First-principles data

## gaseous Co(C8H17N4)2 (C8H17N4 has SMILES CN(C)N=CC=N[N-]C(C)(C)C), from the crystal with space group P-1, 2 formula units per primitive cell
r2SCAN on an unrelaxed geometry taken from a crystal results
energy of the S = 1/2 state relative to the S = 3/2 state: 59 kJ/mol
energy of the S = 5/2 state relative to the S = 3/2 state: 203 kJ/mol

## the gas-phase dissociative ionization e⁻ + GaCpCl2 → GaCl2 + Cp⁺ + 2 e⁻
ωB97M-V//ωB97X-D3(BJ) results
remark: not checked against measurements
thermochemical threshold energy at 0 K: 10.90 eV

## MoO2Cl2 on an initially clean (110) surface of RuAl, coverage 1.00 per nm², reacted: split into MoOCl2 (on Al and Ru) and O (on Al and Ru), 1 Mo-O bond opened
r2SCAN+rVV10 results
remark: this method missed its lab check; other products may be lower
reactive adsorption energy from the gas (negative if exothermic): -3.42 eV

## HfO2 in the polar orthorhombic Pca2_1 structure with Gd replacing 6.25% and Ce replacing 3.12% of the cations, charge-balanced by vacancies on 1.56% of the O sites, 0 GPa, one Hf29Gd2CeO63 quasirandom supercell, spatially uniform +P to −P switching, cross-plane oxygen motion through Pbcm
GGA-PBEsol results
remark: the same calculation in r2SCAN+rVV10 missed its lab check; real films switch at far lower fields
intrinsic coercive field from the path's steepest slope (forward): 17.1 MV/cm
intrinsic coercive field from the path's steepest slope (backward): 19.9 MV/cm

## InGaZnO4 in the amorphous state, nearest metal to an H on metal at an O vacancy holding one H (charge -1; with two electrons trapped on metals)
LAK on r2SCAN geometries results
remark: such values missed their lab check; a learned potential made the glass; some sites may ionize in a larger cell; some sites include a lasting rearrangement of the glass; most sites are probably less stable than at charge +1
size of the quadrupole coupling C_Q of ⁶⁷Zn (mean over 15 sites where that is Zn): 21.0 MHz
size of the quadrupole coupling C_Q of ⁶⁷Zn (lowest of 15 sites where that is Zn): 13.3 MHz
size of the quadrupole coupling C_Q of ⁶⁷Zn (highest of 15 sites where that is Zn): 30.6 MHz
scatter (1σ) of the size of the quadrupole coupling C_Q of ⁶⁷Zn (over 15 sites where that is Zn): 4.8 MHz
size of the quadrupole coupling C_Q of ⁶⁷Zn (mean over the 12 sites where it's bonded to 3 O and 1 H): 21.0 MHz
size of the quadrupole coupling C_Q of ⁶⁷Zn (mean over the 3 sites where it's bonded to 4 O and 1 H): 21.4 MHz

## TiN(001)/monoclinic HfO2(010)/TiN(001) capacitor, Ti atom (bonded to 5 N at 2.05 to 2.15 Å and 1 O at 2.16 Å; bonded to the added O; in the electrode's outer plane) at interstitial O (2.1 Å into the monoclinic HfO2(010) from the electrode's outer plane) in a stack
PBEsol ΔSCF on r2SCAN geometries results
remark: atoms' shifts narrowly missed their lab check; one small model of the interface; the stack has a lower, rebuilt form; includes a wider rearrangement of the stack; atoms move off their sites
core-level Ti 2p3/2 binding energy (from the Fermi level, calibrated to one measured line): 455.60 eV
core-level Ti 2p binding-energy shift (relative to the mean line inside the electrode without the defect): 0.08 eV
initial-state part of the Ti 2p shift (relative to the mean line inside the electrode without the defect): 0.09 eV
final-state (screening) part of the Ti 2p shift (relative to the mean line inside the electrode without the defect): -0.01 eV

## a-Si3N4 surface bearing 4.3 NH2 groups and 4.3 NH groups per nm², reaction N-H* + MoCl5 → N-MoCl4* + HCl at a full inhibitor layer of butylamine (bound by BuNH2 → C4H11N*; 1.7 per nm²), less one molecule per cell,, surface cell area 1.16 nm², p = 10 Pa
transition-state theory on rev-vdW-DF2//r2SCAN+rVV10 results
remark: not checked against measurements; an unconfirmed saddle; its edge-sharing tetrahedra may be unusually reactive; one patch of a glass that a learned potential made; the slab has a lower form; with estimated vibrations
Arrhenius activation energy of the reaction from the adsorbed state (400 °C): 0.40 eV
log10 of the rate constant of the reaction from the adsorbed state in s⁻¹ (400 °C): 10.2
log10 of the reverse rate constant in s⁻¹ (400 °C): 10.3
log10 of the reaction probability per collision (400 °C): 0.0

## wurtzite GaN with Zn on 2.08% of the cation sites and O on 2.08% of the anion sites, stress-free, one quasi-random Ga47ZnN47O cell
r2SCAN+rVV10 results
density: 6.138 g/cm³
effective polar phonon frequency (perpendicular to c): 551 cm-1
effective polar phonon frequency (along c): 528 cm-1

## gaseous AlCl3(C2H4), name: trichloro(ethylene)aluminium
ωB97X-D3(BJ) results
zero-point energy: 1.606 eV

## reaction AlH2(EtCp)* → AlH2* + (EtCp)* on Al/Ni-terminated NiAl(110)
harmonic transition-state theory on r2SCAN+rVV10//rev-vdW-DF2 results
remark: the same calculation in rev-vdW-DF2 missed its lab check on barriers; the saddle has no imaginary mode on a rigid slab; the barrier may be far too high, as the path may not begin at the reactant's lowest pose; DFT didn't follow the whole path; the saddle is mainly another motion than the bond's breaking
log10 of the forward rate constant in s⁻¹ (200 °C): 4.7
log10 of the forward rate constant in s⁻¹ (300 °C): 5.9
log10 of the forward rate constant in s⁻¹ (400 °C): 6.8
log10 of the backward rate constant in s⁻¹ (300 °C, per site at unit coverages): 9.3
log10 of the reaction probability per collision from the gas (300 °C): 0.0

## Al dopant on the Hf site at the 180° (100) domain wall in orthorhombic Pca2_1 Hf0.5Zr0.5O2, tetragonal displacement pattern kept, in-register polar layers, alternating cation planes normal to c, defect charge state -1, fractional position (0, 0, 0) in the nonpolar parent structure, one defect for every 51 Å² of wall
r2SCAN on r2SCAN+rVV10 geometries results
remark: not checked against measurements; the two domains differ here, though by symmetry they shouldn't; the fixed cell favours places midway through a step; uncorrected for its images' field, which can attract the wall
binding energy to the wall (positive if they attract): -0.039 eV

## amorphous multicomponent oxide with In, Ga and Zn cations in a mole ratio of 1:3:2, Ga atom (bonded to 5 O; to 4 O without the defect; 3.05 Å from the defect) at interstitial H (charge -1; as a hydroxyl; nearest metals Ga at 2.4 Å, Ga at 2.4 Å, In at 2.6 Å, In at 2.6 Å and Ga at 3.0 Å)
LAK on r2SCAN geometries results
remark: such values missed their lab check; a learned potential made the glass; it may ionize in a larger cell; metals trap two of the electrons, and in HSE06 such forms are almost never as stable as charge +1
quadrupole coupling C_Q of ⁷¹Ga: 21.8 MHz

## clean Ag(111), ordered monolayer of the carboxylic acid C9H18O2 (R-COOH → RCOO* + ½ H2, R = octyl)
r2SCAN+rVV10 on rev-vdW-DF2 geometries results
remark: this kind of calculation missed its lab check
packing density with the lowest energy per molecule (out of 3.97, 4.63 and 5.56): 5.56 molecules/nm²

## Pca2_1 ZrO2:Mo with 6.25% Mo and 3.12% charge-compensating vacancies, both on the cation sublattice, zero pressure, single Zr29Mo2O64 SQS realization, lowest switching path found with all atoms free to move independently, 32 f.u.
r2SCAN+rVV10 results
volume per cation site (at the transition state): 34.11 Å³
calculated band gap (at the transition state): 2.52 eV

## a shorted capacitor of tetragonal (P4mm) KNbO3 (001) between NiO2-ended LaNiO3(001) electrodes, 17 cation planes thick, ending in KO, cubic perovskite LaNiO3 strained to fit the film, abrupt single-domain model, at the interface that the polarization points toward
r2SCAN+rVV10 results
remark: not checked against measurements
distance from the film's outermost cations to the electrode's first plane: 1.91 Å
buckling of the electrode's first plane: 0.24 Å
Bader charge of the nearer half of the electrode: -0.23 e/nm²
mean Bader charge of the film's outermost O: -1.09 e
greatest height of the film's O beyond its outermost cations: -0.10 Å

## t-phase (P42/nmc) HfO2 with Si dopants on 6.25% of cation sites filling adjacent cation planes in turn, planes normal to c in the polar phase, Hf30Si2O64 periodic cell, no epitaxial constraint, relaxed lattice
GGA-PBEsol results
remark: not checked against measurements; the tetragonal cell is distorted, and is tetragonal only on average; the cell is held, and may deform if free
mean optical permittivity: 5.04

## amorphous SiOC (9 at.% C, no H, modeled as Si42C10O64), one HCl molecule, in the ring of 9 Si and 9 O forming one cell's limiting constriction, whose centre lies 2.43 Å from the nearest atom of the undistorted network, shortest contact 2.16 Å for H···O
r2SCAN+rVV10 results
remark: not checked against measurements; the glass is a bond-switching model; for the intact gas, which may also react with the glass; the top is approximate, as no saddle converged
barrier to permeation (highest point of the easiest path through the glass, relative to the free gas): 0.58 eV
barrier to diffusion (highest point of the easiest path through the glass, relative to the lowest site): 1.13 eV
zero-point correction to the barrier to permeation: 0.07 eV

## the reaction SiHBr* → SiH* + Br* on Mo(321)
RPBE//rev-vdW-DF2 results
remark: not checked against measurements
reaction energy (each species adsorbed separately): -1.19 eV

## cubic CeO2, H-for-O substitution, Δμ_i = 0 for all elements, relative to the elemental phases
HSE results
remark: not checked against measurements
formation energy with Fermi level in mid gap: 0.38 eV
most stable charge with Fermi level in mid gap: 3 e
formation energy with Fermi level at valence band top (charge +3): -5.06 eV

## Mg(EtCp)2 adsorbed on bare Cu(111), not dissociated, surface concentration 0.67E14 cm-2
r2SCAN+rVV10 results
remark: at best metastable, as a reacted form is lower in r2SCAN+rVV10
net Bader charge on the adsorbate: 0.06 e
work function change on adsorption: -0.97 eV

## gas-phase dissociative electron attachment e⁻ + NiF(dmap) → Ni(dmap)⁻ + F, dmap: 1-dimethylamino-2-propoxo
r2SCAN-D4//ωB97X-D3(BJ) results
remark: not checked against measurements; a ground state's spin is unsure
thermochemical threshold energy at 0 K: 5.02 eV

## gas-phase reaction e + Cu(OH) → OH⁺ + Cu + 2e
ωB97M-V//ωB97X-D3(BJ) results
remark: not checked against measurements
thermochemical threshold energy at 0 K: 16.12 eV

## amorphous HfO2 with 6.7 OH per nm², O atom (bonded to C, and to 2 Hf of the surface) of intact adsorbed butanal, coverage 0.84 per nm²
r2SCAN+rVV10 results
remark: one small patch, and a learned potential made the glass; a bond of the surface opens
bond length O-C: 1.39 Å
shortest bond length O-Hf (to the surface): 2.16 Å
longest bond length O-Hf (to the surface): 2.30 Å
height above the adsorbate-free surface's top heavy atom: -1.8 Å

## LaCu2Si2 (I4/mmm), r2SCAN structure
r2SCAN + spin-orbit coupling + Boltzmann transport with a constant mean free path results
remark: not checked against measurements
transverse orbital magnetoresistance Δρ/ρ (averaged over three axes, with field times mean free path at 100 T nm): 0.76 %
transverse orbital magnetoresistance Δρ/ρ (averaged over three axes, with field times mean free path at 1000 T nm): 24 %
longitudinal orbital magnetoresistance Δρ/ρ (averaged over three axes, with field times mean free path at 100 T nm): 0.54 %
longitudinal orbital magnetoresistance Δρ/ρ (averaged over three axes, with field times mean free path at 1000 T nm): 20 %

## gaseous GeMe3(vinyl), name: trimethyl(vinyl)germane
r2SCAN-D4//ωB97X-D3(BJ) results
remark: not checked against measurements
vertical ionization energy: 9.09 eV
adiabatic ionization energy: 8.64 eV

## (101)-oriented α-cristobalite SiO2 with 4.9 single surface silanol groups per square nanometer, etch step (*CH2)SiF2(CH3) + H2O(g) → *CH3 + SiF2(CH3)(OH)(g) (H2O breaking the last Si-C back bond), computational cell spanning 1.63 nm² in the surface plane
r2SCAN+rVV10 results
remark: not checked against measurements
adsorption energy before reaction (negative if bound): -0.70 eV
reaction energy (from the separated reactants to the separated products): -0.70 eV
reaction energy (from the separated reactants to the separated products, at the best site found): -0.77 eV
reaction energy (from the separated reactants to the adsorbed products, before desorption): -1.17 eV
desorption energy of the gaseous product: 0.47 eV

## O vacancy near the interface of monoclinic-phase HfO2(001) on an amorphous SiO2 layer, 5.9 Å into the monoclinic HfO2 from interface 1, total charge +2, reaction: H in the O vacancy + H on a nearby anion → the vacancy + H2
HSE results
remark: one path at one site in one model; the reactants have a lower arrangement; not checked against measurements
forward barrier: 0.96 eV
reaction energy (final less initial state): 0.87 eV

## W2C (P-31m, No. 162), Ni-for-C substitution, most stable of the symmetry-inequivalent sites, chemical-potential limits from the pure elements or the onset of spontaneous vacancies, other compounds neglected
optB86b-vdW on r2SCAN geometries results
remark: not checked against measurements
solution energy (W-rich, Ni from bulk Ni): 3.36 eV
solution energy (C-rich, Ni from bulk Ni): 3.52 eV

## wurtzite AlN, vacancy–Y defect pair (V_Al–Y_Al), total magnetization (μB): 2 for q = -1, 1 for q = -2, metastable minimum for q = -1
r²SCAN results
remark: this method missed its lab check
transition level above valence band (-1/-2): 1.69 eV
transition level below conduction band (-1/-2): 3.22 eV

## gas-phase reaction Sb(CF3)⁺ → Sb + CF3⁺
ωB97M-V//ωB97X-D3(BJ) results
remark: not checked against measurements
dissociation energy at 0 K: 2.06 eV

## YAG (Y3Al5O12) (Ia-3d), S on O's site
r2SCAN with HSE06 band edges results
remark: a further charge may be stable
highest stable charge: 6 e
lowest stable charge: 0.00 e

## arsenic-doped 4H-SiC (P6_3mc) containing 1.0×10²¹ cm⁻³ of substitutional As_Si (2.08% of that sublattice), charge-neutral periodic doping, quasicubic site bonded to 4 carbon atoms, cell fixed to the undoped r2SCAN lattice, dopant site symmetry 3m, no spin-orbit interaction
LAK on r2SCAN geometries results
remark: the same calculation in HSE06 missed its lab check; another form is close in energy, and other methods may prefer it
calculated change in the band gap (undoped host with as many electrons in jellium): -0.025 eV
optical effective mass (undoped host with as many electrons in jellium): 0.441 m_e
unscreened plasma energy (undoped host with as many electrons in jellium): 1.77 eV